Calculated properties

ωB97M(2)//PBE0-D3(BJ) run on gas-phase reaction TaF2(OH)3 → TaF(OH)3 + F finished: bond dissociation enthalpy (BDE) at 298 K = 593.2 kJ mol⁻¹
CCSD(T)//PBE0-D3(BJ) run on gas-phase reaction GaBr3(NMe3) → GaBr3 + NMe3 finished: bond dissociation enthalpy (BDE) at 298 K = 161.9 kJ mol⁻¹
ωB97M(2)//PBE0-D3(BJ) run on the gas-phase reaction BiH2(NH2) → BiH2 + NH2 (remark: not checked against measurements) finished: bond dissociation enthalpy (BDE) at 298 K = 219.2 kJ mol⁻¹
PBE0-D3(BJ) run on gas-phase reaction TiMe → Ti + Me (remark: a ground state's spin is unsure) finished: bond dissociation enthalpy (BDE) at 298 K = 246.5 kJ mol⁻¹, ΔrS(298 K, 1 bar) = 113 J/(mol K)
PBE0-D3(BJ) run on gas-phase reaction SiF3(NHEt) → SiF3 + NHEt (remark: not checked against measurements) finished: bond dissociation enthalpy (BDE) at 298 K = 448.5 kJ mol⁻¹, ΔrS(298 K, 1 bar) = 171 J/(mol K)
ωB97M(2)//PBE0-D3(BJ) run on gas-phase reaction GaMe2(NEtMe) → GaMe2 + NEtMe (remark: not checked against measurements) finished: bond dissociation enthalpy (BDE) at 298 K = 342.2 kJ mol⁻¹
ωB97M(2)//PBE0-D3(BJ) run on the gas-phase reaction Rh(C5Me5)(CO)2 → Rh(CO)2 + C5Me5 (remark: not checked against measurements; far from the other functionals) finished: bond dissociation enthalpy (BDE) at 298 K = 408.8 kJ mol⁻¹
ωB97M(2)//PBE0-D3(BJ) run on gas-phase reaction TaMe → Ta + Me (remark: spin-orbit coupling is treated only roughly) finished: bond dissociation enthalpy (BDE) at 298 K = 216.4 kJ mol⁻¹